Calculated properties

BaCuSb in No. 187 / r2SCAN+rVV10 / nearest-neighbour bond length d(Cu–Sb) 2.62 Å / nearest-neighbour bond length d(Ba–Cu) 3.56 Å